Calculated properties

According to SCAN, perovskite lanthanum lutetium oxide (+2% strain applied along the [001] axis) has an elastic strain energy of 3.771 meV atom⁻¹ and a uniaxial stress (tension positive) of 4.189 GPa.